First-principles data

## F interstitial in amorphous In-Ga-Zn-O (In:Ga:Zn = 1:1:4), site-averaged, Fermi level at the conduction band minimum (n-type limit), ½F2 reference
r2SCAN results
remark: a learned potential made the glass; not checked against measurements
formation energy in charge state -1: -3.12 eV

## CH adsorbed on Rh(211), surface cell area 1.07 nm²
rev-vdW-DF2 results
Φ at 13.1 adsorbates per nm²: 3.87 eV
average Bader charge per adsorbate at a coverage of 13.1 nm⁻²: -0.30 e
Φ at 15.0 adsorbates per nm²: 3.68 eV
average Bader charge per adsorbate at a coverage of 15.0 nm⁻²: -0.27 e
Φ at 15.9 adsorbates per nm²: 3.51 eV
average Bader charge per adsorbate at a coverage of 15.9 nm⁻²: -0.26 e

## hexagonal ZnO (P63mc) in which Ga substitutes for 1.39% of the Zn (dopant concentration 5.9×10²⁰ cm⁻³), neutral dopants in a periodic supercell, undoped r2SCAN lattice parameters, without SOC
TASK on r2SCAN geometries results
remark: not checked against measurements
impurity potential seen by electrons 0.54 eV from EC at a crystal momentum transfer of 0.40 Å⁻¹ (rms matrix element × V_cell): 92 eV Å³

## gas-phase dissociative electron attachment e⁻ + NEt3 → CH3CH2N(CH2CH2)CH2CH3 + H⁻, parent molecule: triethylamine
CCSD(T)//ωB97X-D3(BJ) results
remark: not checked against measurements
thermodynamic threshold energy at 0 K: 3.56 eV

## model 4 of a 4H-SiC slab with SiO2-covered polar surfaces, O atom (bonded to 1 H at 1.01 Å and 2 Si at 1.76 to 1.77 Å; 3.2 Å from the defect's centre; 0.9 Å into the amorphous SiO2 from the interface at the Si face (0001) of 4H-SiC) at a regular C-C bond (charge +2; 1.2 Å into the 4H-SiC from the interface at the Si face (0001) of 4H-SiC) in a stack
HSE06 ΔSCF results
remark: atoms' shifts narrowly missed their lab check; one small model of the interface; a bond of the stack has broken
change in the same atom's O 1s binding energy on introducing the defect: 3.49 eV

## a-InGaZnO (In:Ga:Zn = 5:1:3), In atom (neighbours O at 2.11, 2.14, 2.15, 2.17 and 2.18 Å; nearest metal Ga at 3.17 Å; 2.36 Å from the defect) at an O vacancy (charge +2; the missing O was bonded to 4 In; nearest metals In at 2.1 Å, In at 2.4 Å, In at 2.5 Å, In at 2.6 Å and Zn at 3.7 Å)
HSE06 on r2SCAN geometries results
remark: such values missed their lab check, which had only other elements; a learned potential made the glass
¹¹⁵In nuclear quadrupole coupling constant (C_Q): -132 MHz
asymmetry parameter of the nuclear quadrupole interaction: 0.58

## adsorbed CN on the Ni-terminated (100) surface of δ-Ni2Si (axis convention b < a < c)
rev-vdW-DF2 results
remark: this method missed its lab check
formation energy relative to CH4(g), NH3(g) and H2(g): 1.95 eV

## the gas-phase dissociative ionization e⁻ + RhCp(CO)(OH2) → Rh(CO)(OH2)⁺ + Cp + 2 e⁻
r2SCAN-D4//ωB97X-D3(BJ) results
remark: not checked against measurements; a ground state's spin is unsure
thermodynamic threshold energy at 0 K: 10.06 eV

## clean InP(110) with adsorbed CO, molecular adsorption, coverage 0.68 nm⁻²
ωB97M-V//r2SCAN+rVV10 results
remark: the same calculation in r2SCAN+rVV10 missed its lab check
binding energy to the surface (negative if bound): -0.36 eV

## Si–O bond cleavage in Si(OH)3-OSi(OH)3 (a cluster model of SiO2) by H3PO4 together with H3O⁺ in aqueous solution, reactants plus 3 explicit H2O, preformed etchant complex conc. 1 M, associative mechanism, alt. to lowest path found
ωB97M-V/C-PCM//B3LYP-D4 results
remark: this method missed its lab check
ΔG‡ at 25 °C (maximum rise in G from the reactants or any prior minimum): 65.2 kJ/mol

## aqueous Al–O bond breaking by the OH⁻ ion in a silicate of aluminum modeled as the cluster [Al(OH)3-OSi(OH)3]⁻, reactants plus 3 explicit H2O, etchant conc. 1 M, hydrolysis route
r2SCAN-D4/SMD//B3LYP-D4 results
remark: this method missed its lab check; the change with temperature is unreliable; continuum solvation is poor at so high a charge; the metal has fewer neighbors than in many solids, so may react far more easily than its film; the metal may hold too few waters; ωB97M-V's barriers on metals are below measured ones; forms with a further bridge, which can be much lower, were left out
log10 k (Eyring, per bond, k in s⁻¹, 80 °C, 1 M etchant): 6.1

## Ag substituting for one Ti atom at a depth of 1.8 Å in Si-terminated C54 TiSi2(111), lattice parameters a < b < c, Ag moves off the lattice site on relaxation
rev-vdW-DF2 results
remark: the clean surface is partly reconstructed
Ag height above the topmost atoms of the clean surface: -0.21 Å
Ag displacement from the ideal lattice site: 1.55 Å
nearest-neighbor Ag–Si distance: 2.54 Å
atoms-in-molecules (AIM) charge of silver: -0.19 e
maximum displacement of the host atoms: 0.36 Å

## CCHCC* dissociation into CHC* and C2* on Co(0001)
harmonic transition-state theory on rev-vdW-DF2 results
remark: this method missed its lab check on barriers
decadic logarithm of the forward rate coefficient in s⁻¹ at 200 °C: 1.1
decadic logarithm of the forward rate coefficient in s⁻¹ at 300 °C: 3.3
decadic logarithm of the forward rate coefficient in s⁻¹ at 400 °C: 4.8
log10 of the reverse reaction rate per site in s⁻¹ at unit coverages and 300 °C: 4.6

## bare Ir(111) surface, N atom (in C6H18HfN3; bonded to 2 C and Hf, and to Ir of the surface; one of 2 alike) of the adsorbed product of the step Hf(NMe2)4 → Hf(NMe2)3* + NMe2*, surface concentration Γ = 0.98 nm⁻²
r2SCAN on r2SCAN+rVV10 geometries results
remark: the product may have lower forms
ground-state q_Bader(N): -1.18 e
Bader charge of N with the core hole (hole charge included): -1.17 e
Bader electrons gained by the adsorbate upon core-hole creation (overestimates the charge transfer): 0.70

## B2 RhAl [Pm-3m]
r2SCAN results
remark: not checked against measurements
PDOS_Rh-s(EF)/ΣPDOS(EF): 3 %
Rh p-state weight in the summed PDOS at EF: 3 %
percentage Rh d character of the projected density of states at the Fermi level: 65 %
PDOS_Al-s(EF)/ΣPDOS(EF): 1 %
Al p-state weight in the summed PDOS at EF: 28 %

## B1-phase Al0.67Sc0.33N with Ge occupying 18.8% of the cation sites and 6.25% of the cation sites vacant for charge compensation, relaxed lattice parameters and positions (zero stress), one Al20Sc16Ge9N48 SQS, no configurational averaging
r2SCAN+rVV10 results
remark: this method missed its lab check
energy referenced to the wurtzite polymorph: 125.7 meV per formula unit

## transition state in the aqueous cleavage of the Ga-N bond of Ga(OH)2(H2O)-NH2 (a cluster model of GaN) by acid hydrolysis with H3O⁺, 3 further explicit waters, etchant at 1 mol/L, hydrolysis; at this point: Ga-N breaks and H transfer
B3LYP-D4/C-PCM results
length of the Ga–N bond to the leaving group: 2.883 Å
imaginary frequency magnitude: 194 cm^-1

## the aqueous reaction Si(OH)2(NH2)2 + H2O → NH3 + Si(OH)3(NH2), undissociated molecules at 1 mol/L in pure water, no explicit solvent
r2SCAN-D4/SMD//B3LYP-D4 results
remark: checked against only a few measurements
G(products) − G(reactants) at 25 °C: -50.4 kJ/mol

## pristine W(110), reaction SiMe2(C2H4CF3)(NMe2) → C7H15F3NSi* + H* (by C-H scission; SiMe2(C2H4CF3)(NMe2) = (dimethylamino)dimethyl(3,3,3-trifluoropropyl)silane), 1.13 nm² surface unit cell, gas-phase pressure of 10 Pa
transition-state theory on optB88-vdW//r2SCAN+rVV10 results
remark: r2SCAN+rVV10 missed its lab check on sticking probabilities; assumes that the H is carried off
log10 of net reaction events per site per second at 150 °C, disregarding competing reactions: 4.3
log10 of net reaction events per site per second at 250 °C, disregarding competing reactions: 4.2
log10 of net reaction events per site per second at 350 °C, disregarding competing reactions: 3.8
log10 of net reaction events per site per second at 450 °C, disregarding competing reactions: 3.0

## Al on Ti's site in a stack of monoclinic HfO2(010) between TiN(001) electrodes with 3.7 more O per nm², in the electrode's outer plane at interface 1, at a site bonded to 5 N + 1 O, 9.4×10¹³ per cm²
LAK results
remark: one site in one model; not checked against measurements
formation energy at the electrode's Fermi level, against fcc Al and hcp Ti: 1.39 eV

## Si-O hydrolysis aided by H2PO4⁻ (aqueous, SiO2 modeled as the cluster SiF3-OSi(OH)3), 1 M etchant, 3 more waters treated explicitly, associative channel
PBE0-D3(BJ)/SMD//B3LYP-D4 results
remark: this method missed its lab check; the change with temperature is unreliable; a lower path may exist
log10 k (Eyring, per bond, k in s⁻¹, 80 °C, 1 M etchant): 5.7
log10 k (Eyring, per bond, k in s⁻¹, 160 °C, 1 M etchant): 7.0

## the gas-phase dissociative ionization e⁻ + ZnFBr → ZnBr⁺ + F + 2 e⁻
CCSD(T)//ωB97X-D3(BJ) results
remark: not checked against measurements
thermodynamic threshold energy at 0 K: 13.89 eV

## a shorted capacitor of polar (Pca21) Hf0.5Zr0.5O2 (001) between B-ended ZrB2(0001) electrodes, 8 cation planes thick, ordered alloy, AlB2-type ZrB2 strained to fit the film, abrupt single-domain model, polarization counted from cubic fluorite
PBEsol on r2SCAN+rVV10 geometries results
remark: not checked against measurements
Ez in the film (+z along the out-of-plane polarization): 2.0 MV/cm

## gas-phase dissociation MeSH → CH3 + SH, parent molecule: methanethiol
r2SCAN-D4//ωB97X-D3(BJ) results
remark: not checked against measurements
BDE(0 K): 2.92 eV

## SiO2/Si(001) (biaxial strain: 1.5%, compressive), O atom (bonded to 2 Si at 1.62 to 1.65 Å with an angle of 131°; 3.1 Å from the defect's centre; 1.5 Å into the amorphous SiO2 from the interface) at a Si dangling bond (backed by three Si, a centre of the Pb family) (charge 0; spin moment 1 μB; 0.9 Å into the Si from the interface) in a stack
HSE06 results
remark: one small model of the interface
IAO-derived net atomic charge q(O) in the ground state: -0.91 e

## the gas-phase dissociative electron attachment e⁻ + MoCp2(OMe) → MoCp(OMe) + Cp⁻
r2SCAN-D4//ωB97X-D3(BJ) results
remark: not checked against measurements
thermodynamic threshold energy at 0 K: 1.41 eV

## zinc-blende AlSb, Mg_Al defect, 1E20 defects/cc, defect charge -1, free-carrier scattering off
PBEsol (partly with r2SCAN force constants) + T-matrix and Boltzmann transport results
remark: the same calculation in r2SCAN missed its lab check on dopants that give free carriers; the defect's scattering is probably a little low
average inverse phonon lifetime due to defects at 0.5 THz: 0.048 ns⁻¹
average inverse phonon lifetime due to defects at 1 THz: 1.5 ns⁻¹
average inverse phonon lifetime due to defects at 1.5 THz: 64 ns⁻¹
average inverse phonon lifetime due to defects at 2 THz: 41 ns⁻¹
average inverse phonon lifetime due to defects at 3 THz: 10 ns⁻¹

## cyclo[CCH2CHCHCHCHCHCH](ads) → cyclo[CCHCHCHCHCHCHCH](ads) + H(ads) on the Al-terminated (001) surface of θ-CuAl2
rev-vdW-DF2 results
remark: not checked against measurements
surface reaction energy ΔE, each adsorbate in its own cell: 0.34 eV

## substitutional W at the Al site of the Σ5 (310)[001] symmetric tilt grain boundary in CsCl-type IrAl, substitutional at an Al site 2.0 Å from the GB plane, one solute per 0.85 nm²
r2SCAN results
remark: not checked against measurements
solute binding energy relative to a substitutional site in bulk IrAl, negative if bound: -1.98 eV

## Ru_3/AlN(10-10) (clean surface), lowest-energy 3D or upright configuration
r2SCAN+rVV10 results
shortest Ru-Ru distance in the cluster: 2.29 Å
d_min to surface N: 2.11 Å
total Bader charge of the cluster: -0.30 e
μ_spin(cluster), Hirshfeld: 5.8 Bohr magnetons
energy to detach the cluster from the support with its shape held frozen (positive if bound): 5.26 eV

## a free-standing (111) film of 5 cation layers cut from non-polar orthorhombic (Pbcn) HfO2, indexed on a 4.9 × 5.7 × 5.2 Å cell, with 2 × (O replaced by 2 F) on each face per 48 Å² cell
r2SCAN+rVV10 results
remark: the same calculation in HSE06 missed its lab check; the k-mesh can miss a band edge
E_vac − E_VBM(bulk) averaged over both surfaces: 9.19 eV

## C6H4NO2⁻ dissolved in water, singlet; ligand, in any protonation state: picolinate
B3LYP-D4/C-PCM with no outer waters results
highest harmonic vibrational frequency: 3228 cm^-1